Within MACE-MPA-0 (machine-learned potential), Fe<sub>3</sub>Co<sub>2</sub>Ni intermetallic [P4/mmm, No. 123] (remark: without LO-TO splitting) is found to have a maximum zone-center phonon frequency (no LO-TO splitting) of 247 cm^-1.

Within PET-OMAD-S (machine-learned potential), GaSbP6 [R3m] (remark: without LO-TO splitting) is found to have a maximum zone-center phonon frequency (no LO-TO splitting) of 390 cm^-1.